SrPtGa (space group Pnma, no. 62) / r2SCAN meta-GGA / states at Fermi level with spin-orbit coupling 0.71 per eV per atom
Ba₃Np₂VO₉ (space group Cc, no. 9) / r2SCAN+U / formation energy -3.22 eV/atom